Within DFT-r2SCAN, Mg₇Ag₁₆TlO₃₂ [I-4] is found to have a total magnetic moment per atom of 0.00 μB/atom.

Within the study of doping limits (r2SCAN, against HSE06's band edges), GeSiS₄ [I-4] is found to have a depth of the n-type pinning level below the bottom of the conduction band of 0.38 eV and an EF − EV at the p-type doping limit of 0.20 eV.